DFT results

Calculations on the Zn3Mo2O9(101)/SrZrN2(10-14) heterojunction with r2SCAN+rVV10 with HSE06 band edges yield a valence-band offset (film minus the substrate) of -2.97 eV and a conduction-band offset (film minus the substrate) of 0.29 eV.
Calculations on F-43m SiGe(110) on Fd-3m Ge(110) with DFT-HSE06 (remark: not checked against measurements) yield a valence-band offset (film minus the substrate) of -0.41 eV and a conduction-band offset (film minus the substrate) of -0.10 eV.
In experiments on the interface of Ge with CuBr, the valence band offset is 0.7 eV (Ge's edge is the higher, photoemission) and the conduction band offset is 1.6 eV (CuBr's edge is the higher, photoemission). Calculations on the CuBr(110)/Ge(110) heterojunction, fit 2 with r2SCAN+rVV10 (remark: this method missed its lab check) yield a valence-band offset (film minus the substrate) of -0.01 eV and a conduction-band offset (film minus the substrate) of 0.49 eV.
Calculations on the SnO2(110)/Mg2Si(110) heterojunction with r2SCAN+rVV10 with HSE06 band edges yield a valence-band offset (film minus the substrate) of -3.52 eV and a conduction-band offset (film minus the substrate) of -1.20 eV.
Calculations on the trigonal La2O3(0001)/Sr2NI(0001) heterojunction with r2SCAN+rVV10 with HSE06 band edges yield a valence-band offset (film minus the substrate) of -0.06 eV and a conduction-band offset (film minus the substrate) of 2.42 eV.
Calculations on the AlInN2(110) [wurtzite (10-10)]/Ag2BaS2(10-11) heterojunction with r2SCAN+rVV10 with HSE06 band edges yield a valence-band offset (film minus the substrate) of -0.32 eV and a conduction-band offset (film minus the substrate) of 0.21 eV.
With r2SCAN+rVV10 with HSE06 band edges, we obtain for F-43m BP(110) on F-43m ZnS(110) a valence-band offset (film minus the substrate) of 1.86 eV and a conduction-band offset (film minus the substrate) of 0.41 eV.
Calculations on the Y2Ge2O7(100)/TlInTe2(110) heterojunction with r2SCAN+rVV10 with HSE06 band edges yield a valence-band offset (film minus the substrate) of -3.77 eV and a conduction-band offset (film minus the substrate) of 1.14 eV.
With r2SCAN+rVV10 with HSE06 band edges, we obtain for the LaOF(100)/ferroelectric orthorhombic HfO2(110) heterojunction a valence-band offset (film minus the substrate) of -0.20 eV and a conduction-band offset (film minus the substrate) of 0.15 eV.
Calculations on the c-BN(110)/PbZrO3(100) heterojunction with r2SCAN+rVV10 with HSE06 band edges yield a valence-band offset (film minus the substrate) of -1.68 eV and a conduction-band offset (film minus the substrate) of 0.58 eV.
Calculations on Fd-3m Si(100) on P-3m1 Sm2O2S(01-11) with r2SCAN+rVV10 with HSE06 band edges (remark: 4f levels left out) yield a valence-band offset (film minus the substrate) of 2.29 eV and a conduction-band offset (film minus the substrate) of -0.53 eV.
Calculations on I-42d MgGeAs2(100) on F-43m GaAs(100), fit 2 with r2SCAN+rVV10 with HSE06 band edges (remark: not checked against measurements) yield a valence-band offset (film minus the substrate) of -0.34 eV and a conduction-band offset (film minus the substrate) of -0.13 eV.